Nb2CGe MAX phase / PET-OMat-S (machine-learned potential) / formation enthalpy -0.57 eV/atom
CuIn3 (Immm) / MACE-MPA-0 (machine-learned potential) / formation enthalpy 0.06 eV/atom
cubic CaTiO3 (Pm-3m) / r2SCAN / K_0 195 GPa [measured: CaTiO3 (Pnma): bulk modulus = 179 GPa]
TiNiSi4 (Amm2, No. 38) / r2SCAN / longest Ni bond length in the first coordination shell 2.736 Å
2H-Ag, +1% axial strain in the [0001] direction / EAM (force field) / minimum optical phonon frequency ω_min at the Γ point (imaginary modes negative) 60.59 cm⁻¹
Ga2TeSe (R3m) / PBE+D3(BJ) / avg. NN distance r_NN 2.518 Å / lattice constant a 3.940 Å / average Ga-site bond length (4 nearest neighbors) 2.552 Å
W2Se3Te (P-6m2, No. 187), ordered, space group P3m1, 15% unlike pairs / HSE06@PBE / calculated band gap 1.15 eV
In4Te2SeS (P3m1, No. 156), +1% axial strain in the [11-20] direction / PET-OMat-S+D3(BJ) (machine-learned potential) / volume 31.6 Å3/atom
BaPbSr2Hf4O12 (I4/mmm), +1% biaxial strain in the (001) plane, other dimensions held / PBEsol / CBM effective mass 0.77 m0
Fe2Co2PdNi3 (Pmm2) / LDA / total magnetic moment per atom 1.38 μB/atom
Sc3Al2GaN6 (Pmm2, No. 25) / r2SCAN / crystallographic density D_x 4.679 g/cm^3 / avg. NN distance r_NN 2.101 Å / lattice constant a 3.038 Å / cell parameter along the b axis 4.398 Å / c lattice constant 9.099 Å / average Ga-site bond length (6 nearest neighbors) 2.158 Å
Al2NP (R3m, No. 160) / BLYP / formation enthalpy -0.93 eV/atom
Mg2CdZnSe4 (Cm) / MACE-MPA-0 (machine-learned potential) / K_0 46 GPa
Ge2Si2C (R3m, No. 160), ε_biax = -3% in the (0001) plane / PBEsol / volume 16.2 Å3/atom
In2Al5As7 (I-4m2), +3% biaxial strain in the (110) plane / PBEsol / lattice constant a 4.097 Å / c lattice constant 41.73 Å / crystallographic density D_x 4.224 g/cm^3 / avg. NN distance r_NN 2.513 Å / shortest bond length from As to its first coordination sphere 2.487 Å / longest As bond length in the first coordination shell 2.633 Å
FeRu (Fd-3m, No. 227) / PBEsol (remark: not the ground state) / volume 12.2 Å3/atom